DFT results

Within PBE0-D3(BJ)//ωB97X-D3(BJ), the gas-phase dissociative ionization e⁻ + HfBr(NMe2)3 → HfBr(NMe2)2 + NMe2⁺ + 2 e⁻ (remark: not checked against measurements; a ground state's spin is unsure; the ion is taken intact, though it has a lower isomer) is found to have a reaction threshold energy from thermochemistry at 0 K of 12.76 eV. Tetrakis(dimethylamido)hafnium adsorbed on a full inhibitor layer of 1-hexyne (bound by BuCCH → C6H9* + ½ H2; 5.4 per nm²) on clean W(110) (1.48 nm² supercell) was studied in r²SCAN+rVV10, where its smallest separation between an Hf atom of the molecule and an H atom of an inhibitor equals 3.17 Å, its precursor Hf height above the top non-hydrogen atom of the undisturbed layer equals 3.4 Å and its q_Bader of the adsorbed molecule equals 0.02 e. Within GGA-PBEsol, Co (P63/mmc) (in compression along [0001], other stresses relaxed) is found to have a relative volume change at 0.8% compressive strain of -0.4 %, a relative volume change at 2% compressive strain of -1.1 %, a relative volume change at 4% compressive strain of -2.1 %, a relative volume change at 6% compressive strain of -2.9 %, a relative volume change at 8% compressive strain of -3.5 % and a relative volume change at 10% compressive strain of -4.0 %. Within PBEsol ΔSCF on r²SCAN geometries, N on C's site next to P on C's site in 4H-SiC (P63mc) (4H polytype, charge 0, on the C site with 4 Si at 1.89 Å and the C site with 4 Si at 1.88 to 1.90 Å, atom: P with 4 Si at 2.15 to 2.29 Å, part of the defect) (remark: such values missed their lab check, which had only other elements) is found to have a ΔEB(P 2p) relative to P_Si (q = +1) of -3.49 eV. the gas-phase reaction [Ta(OH)5]2 → 2 Ta(OH)5 was studied in PBE0-D3(BJ) (remark: not checked against measurements), where its reaction enthalpy for dissociation at 298 K equals 136.2 kJ mol⁻¹ and its reaction entropy at 298 K and 1 bar equals 240 J/(mol K). A Zn atom (bonded to 4 O; 2.85 Å from the defect) at an O vacancy (charge 0; the missing O was bonded to 2 In and 1 Zn; nearest metals Zn at 1.7 Å, In at 1.9 Å, In at 2.4 Å, Zn at 2.9 Å and Zn at 3.1 Å) in amorphous InGaZnO4 quenched at 270 K/ps was studied in LAK on r²SCAN geometries (remark: such values missed their lab check; a learned potential made the glass), where its QCC C_Q for Zn-67 equals 28.1 MHz. Within HSE06 (partly with r²SCAN force constants) + T-matrix and Boltzmann transport, interstitial Ti in diamond cubic Si (Fd-3m) (charge +1, 3 unpaired electrons, no free-carrier scattering, 1e20 defects/cm³, 300 K, relaxation-time approximation) (remark: the same calculation in r2SCAN missed its lab check on dopants that give free carriers; leaves out scattering by the defect's spin or reorientation) is found to have an upper cutoff frequency for 50% of the cumulative phonon thermal conductivity of 1.7 THz and a cutoff phonon mean free path for 50% accumulation of κ_lat of 1400 nm. Within one-shot HSE06 on r²SCAN+rVV10 orbitals and geometries, a slab model of the tetragonal Hf0.5Zr0.5O2 (001) surface (P42/nmc, free-standing, 6 cation layers) (orientation referred to a 3.6 Å × 3.6 Å × 5.2 Å cell, cation planes alternately Hf and Zr, 2 surface O per 26 Å² on each face replaced with 2 F apiece) (remark: not checked against measurements; the film left that phase as it relaxed, and what it became depends on the search) is found to have a surface excess energy per unit area, averaged over the top and bottom surfaces and referenced to the crystal and free HF and H2O at 0 K of -1.228 J m-2, an E − E_ref (ref.: bulk monoclinic P21/c with isolated HF and H2O at 0 K) of -201.8 meV per cation and a reaction energy relative to the bare film per O replaced by 2 F, consuming HF and releasing H2O (negative if favorable) of -2.020 eV. Within DFT-LDA, HfO2 (polar orthorhombic Pca2₁) doped with Cd on 6.25% of the cation sublattice and charge-balanced by vacancies on 3.12% of O sites (stress-free boundary conditions, one quasirandom Hf30Cd2O62 simulation cell, whole-cell polarization switching that swaps polar and spacer layers) (remark: not checked against measurements) is found to have a polarization switching barrier of 70.9 meV per formula unit, an energy offset of the reversed-polarization state from the starting state, without dopant migration of 42.8 meV per formula unit and a ferroelectric polarization Ps along c, half of the total reversal 2P_s of 51.5 μC/cm2. Within rev-vdW-DF2, EtOH adsorbed on Ru(0001), with a full layer of H in fcc hollows (coverage 0.99 per nm², intact) (remark: not checked against measurements) is found to have an energy of adsorption, negative when adsorption is favorable of -0.32 eV. Within r²SCAN+rVV10//rev-vdW-DF2, Al(EtCp) adsorbed on Al/Ni-terminated NiAl(110) (remark: the same calculation in rev-vdW-DF2 missed its lab check on binding energies) is found to have an adsorption free energy in the harmonic approximation at 200 °C and 10 Pa of -1.67 eV, an adsorption free energy in the harmonic approximation at 300 °C and 10 Pa of -1.40 eV and an adsorption free energy in the harmonic approximation at 400 °C and 10 Pa of -1.12 eV. CH2NH(a) → CHNH(a) + H(a) on the Mo(321) facet was studied in optB88-vdW//rev-vdW-DF2 (remark: not checked against measurements), where its reaction energy with each species adsorbed separately equals -0.44 eV.